Formula & Symmetry & System & Method & Remark & Result \\
\hline
As$_8$GeSi$_2$SnZn$_4$ & P1 & - & r2SCAN & - & density of states N(E) averaged over approximately E$_F$ ± 0.4 eV 0.082 states/eV per atom; excess enthalpy over a mechanical mixture of P1 Zn$_2$GeSiAs$_4$ and P1 Zn$_2$SnSiAs$_4$ 11.52 meV per atom \\
Hg2Mg5CdTe8 & Pm & - & r2SCAN & - & formation energy -0.77 eV per atom \\
AlRu$_6$Ti$_5$ & Immm & - & HSE06 & - & theoretical E$_g$ 0.00 eV \\
MgTbNi & Cmcm & (001) surface, 5.9 Å film & PBEsol & - & mean nearest-neighbour distance 2.600 angstrom; slab thickness d between the centres of the outermost atoms 4.240 angstrom; separation of the closest pair of atoms 2.453 angstrom \\
Pd$_4$Te(110) surface & P$\bar{4}$2$_1$c & 7.6 Å film & PBEsol & - & surface energy per unit area 1.31 J/m^2 \\
RuSn$_2$Y(001) surface & Cmcm & 7.4 Å film & r2SCAN & - & theoretical E$_g$ 0.00 eV \\
CaS$_4$Sn$_2$ & Ama2 & neutral Sn antisite on the S site (4-fold site), 28-atom cell, from the pure elements & r2SCAN & - & formation energy E$_f$ 2.53 eV \\
Ca$_2$IrMg$_3$ & P6$_3$/mmc & Na substituting for Ca, 1 in 12 & r2SCAN & - & substitutional energy 0.65 eV \\
HfNTi$_3$ & Pmn2$_1$ & neutral native Hf interstitial, 30-atom cell, from the pure elements & HSE06 & doubtful: it includes the strain energy of another functional's geometry & formation energy E$_f$ 3.80 eV \\
Hf2RuAu6 & C2/m & - & optB88-vdW & doubtful: it includes the strain energy of another functional's geometry & formation energy -0.37 eV per atom \\
kesterite-type Cu$_2$S$_4$SnZn & - & Pd substituting for Zn, 1 in 4 & r²SCAN+rVV10 & doubtful: the moment doesn't fit the electron count, so bands are partly filled on this k-mesh & theoretical HOMO-LUMO gap 0.000 eV \\
NiGe2 & Fm-3m & neutral H interstitial, 24-atom cell & PBEsol & - & density of states N(E) averaged over approximately E$_F$ ± 0.4 eV 0.383 states/eV per atom \\